Q: What does r2SCAN ΔSCF on r2SCAN+rVV10 geometries give for a Si atom (bonded to N and 3 C; Si-N 1.72 Å, Si-C 1.85 to 1.93 Å) of intact adsorbed SiMe3(NHSiMe3) on clean (001)-oriented monoclinic HfO2 surface (coverage = 0.95/nm2) (remark: not checked against measurements; the surface is metastable, as it has a lower form; at best metastable, as a reacted form is lower; a bond of the surface opens)?
A: The ΔE_B(Si 2p3/2) vs. gas-phase SiMe3(NHSiMe3) Si bonded to N and 3 C is 0.38 eV, the initial-state part of the Si 2p3/2 shift (relative to Si bonded to N and 3 C in gaseous SiMe3(NHSiMe3)) is 1.42 eV and the final-state (screening) part of the Si 2p3/2 shift (relative to Si bonded to N and 3 C in gaseous SiMe3(NHSiMe3)) is -1.04 eV.

Q: What does PBEsol ΔSCF on r2SCAN+rVV10 geometries give for a Si atom (bonded to H and 3 C) of intact adsorbed SiHMe3 on bare cubic TaN(100), distorted (coverage 0.65 per nm²) (remark: not checked against measurements; the thin slab distorts; the surface is metastable, as it has a lower form; the slab is probably too thin, so it may be 0.4 eV off; at best metastable, as a reacted form is lower; the hole is probably overscreened in this small cell)?
A: The core-level Si 2p3/2 binding-energy shift (relative to Si bonded to H and 3 C in gaseous SiHMe3, after adding the adsorbate-free surface's work function) is -0.89 eV.

Q: What does HSE06 ΔSCF on r2SCAN+rVV10 geometries give for a Si atom (in C5H16NSi2; bonded to N and 3 C) of reacted SiMe3(NHSiMe3) (split into C5H16NSi2 (on Al and N) and CH3 (on Al)) on clean AlN(10-10) (coverage = 0.59/nm2) (remark: not checked against measurements; other products may be lower)?
A: The ΔE_B(Si 2p3/2) vs. gas-phase SiMe3(NHSiMe3) Si bonded to N and 3 C is 0.25 eV.

Q: What does RPBE ΔSCF on r2SCAN+rVV10 geometries give for a Si atom (bonded to 3 H, and to 2 Ti of the surface) of intact adsorbed SiH3 on clean TiN(100) (coverage = 0.86/nm2) (remark: not checked against measurements)?
A: The XPS chemical shift of Si 2p3/2 vs. Si bonded to 4 H in SiH4(g) (adsorbate-free surface work function added) is -4.66 eV.

Q: What does r2SCAN ΔSCF on r2SCAN+rVV10 geometries give for a Si atom (in C3H9Si; bonded to 3 C, and to O of the surface) of the adsorbed product of the step SiMe3(NMe2) → SiMe3* + NMe2* on (110) surface of tungsten with a 2×1 superstructure of oxygen in threefold hollows at half-monolayer coverage (coverage = 0.88/nm2) (remark: not checked against measurements; the product may have lower forms)?
A: The core-level Si 2p3/2 binding-energy shift (relative to Si bonded to N and 3 C in gaseous SiMe3(NMe2), after adding the adsorbate-free surface's work function) is 0.41 eV, the initial-state part of the Si 2p3/2 shift (relative to Si bonded to N and 3 C in gaseous SiMe3(NMe2), after adding the adsorbate-free surface's work function) is 2.06 eV and the final-state (screening) part of the Si 2p3/2 shift (relative to Si bonded to N and 3 C in gaseous SiMe3(NMe2), after adding the adsorbate-free surface's work function) is -1.65 eV.